{"formula": "defect chalcopyrite HgGa2Se4", "sg": "I-4", "xc": "r2SCAN, static, by perturbation theory", "powder-averaged static SHG coefficient [pm/V]": 45.24, "largest zero-frequency second-harmonic coefficient d for co-polarized fields [pm/V]": 61.82}